DFT results

With r2SCAN, we obtain for orthorhombic AlIn2N3 [Immm, orthorhombic] a transverse acoustic velocity v_T in polycrystalline form of 4.122 km/s and a Debye temperature derived from elastic moduli of 607.9 K.
With PBE, we obtain for monoclinic SSeSn3Te [C2, monoclinic] (ordered, space group C2, 57% unlike pairs) an energy per atom referenced to the Imm2 atomic arrangement of -6.179 meV atom⁻¹.